With PBEsol, we obtain for Na2AgAsSeS3 (space group Cm) an onset of strong absorption (10 per μm) of 1.401 eV, a reflectance at 589 nm of 20.53 %, a refractive index at 589 nm of 2.332, an extinction coefficient at 589 nm of 0.797, a refractive index at 193 nm of 2.212 and an extinction coefficient at 193 nm of 1.545.
With LAK, we obtain for KSrAs (space group P4/nmm) (on the lattice of KSrSb) an onset of strong absorption (10 per μm) of 2.098 eV, a reflectance at 589 nm of 26.58 %, a refractive index at 589 nm of 3.045, an extinction coefficient at 589 nm of 0.477, a refractive index at 193 nm of 0.933 and an extinction coefficient at 193 nm of 0.802.
Calculations on Cd2PbRb2Se4 (space group C2/m, no. 12) (2 GPa) with r2SCAN yield an onset of strong absorption (10 per μm) of 2.897 eV, a reflectance at 589 nm of 23.38 %, a refractive index at 589 nm of 2.872, an extinction coefficient at 589 nm of 0.006, a refractive index at 193 nm of 1.769 and an extinction coefficient at 193 nm of 1.756.
With r2SCAN, we obtain for hexagonal LiO (uniaxial [1-100] strain of +1.5%, laterally clamped) an onset of strong absorption (10 per μm) of 4.854 eV, a reflectance at 589 nm of 7.828 %, a refractive index at 589 nm of 1.777, an extinction coefficient at 589 nm of 0.000, a refractive index at 193 nm of 1.518 and an extinction coefficient at 193 nm of 0.158.
Calculations on MgO6Sb2 (space group C2/m, no. 12) with r2SCAN yield an onset of strong absorption (10 per μm) of 3.981 eV, a reflectance at 589 nm of 11.75 %, a refractive index at 589 nm of 2.042, an extinction coefficient at 589 nm of 0.036, a refractive index at 193 nm of 1.976 and an extinction coefficient at 193 nm of 0.545. In experiments on MgO6Sb2 (bystromite, P42/mnm), the refractive index is 1.885 (at 589 nm).
Calculations on AsBiCa2OSr2 (space group I4mm, no. 107) (biaxially strained by +3% in the (110) plane, cell otherwise fixed) with PBEsol yield an onset of strong absorption (10 per μm) of 1.797 eV, a reflectance at 589 nm of 36.07 %, a refractive index at 589 nm of 3.764, a refractive index at 193 nm of 1.046 and an extinction coefficient at 193 nm of 1.718.
Calculations on Bi2O6Te (space group Cmce, no. 64) with HSE06 yield an onset of strong absorption (10 per μm) of 4.063 eV, a reflectance at 589 nm of 15.48 %, a refractive index at 589 nm of 2.297, an extinction coefficient at 589 nm of 0.000, a refractive index at 193 nm of 2.682 and an extinction coefficient at 193 nm of 1.238.
With r2SCAN+D3(BJ), we obtain for TeO2Cl2 (space group P4/mmm) an onset of strong absorption (10 per μm) of 5.528 eV, a reflectance at 589 nm of 10.63 %, a refractive index at 589 nm of 1.903, an extinction coefficient at 589 nm of 0.299, a refractive index at 193 nm of 1.820 and an extinction coefficient at 193 nm of 0.413.
With HSE06, we obtain for AlNaSe4Ti (space group I-4, no. 82) an onset of strong absorption (10 per μm) of 2.999 eV, a reflectance at 589 nm of 18.45 %, a refractive index at 589 nm of 2.506, an extinction coefficient at 589 nm of 0.000, a refractive index at 193 nm of 2.256 and an extinction coefficient at 193 nm of 0.932.
Calculations on AsO16P2SbSc4 (space group Immm, no. 71) (-2.4% uniaxial strain parallel to [010]) with HSE06 yield an onset of strong absorption (10 per μm) of 5.898 eV, a reflectance at 589 nm of 10.90 %, a refractive index at 589 nm of 1.986, an extinction coefficient at 589 nm of 0.000, a refractive index at 193 nm of 2.545 and an extinction coefficient at 193 nm of 0.244.
With LDA, we obtain for LiNbO3-type GeO3Zn ((11-20) in-plane biaxial strain of -2.4%) an onset of strong absorption (10 per μm) of 3.905 eV, a reflectance at 589 nm of 14.53 %, a refractive index at 589 nm of 2.232, an extinction coefficient at 589 nm of 0.002, a refractive index at 193 nm of 2.355 and an extinction coefficient at 193 nm of 0.667.
Calculations on Al3B3N3P2Sb (space group P31m, no. 157) ((0001) in-plane biaxial strain of +1.5%) with PBEsol+D3(BJ) yield an onset of strong absorption (10 per μm) of 2.393 eV, a reflectance at 589 nm of 30.45 %, a refractive index at 589 nm of 3.459, an extinction coefficient at 589 nm of 0.112, a refractive index at 193 nm of 2.803 and an extinction coefficient at 193 nm of 1.982.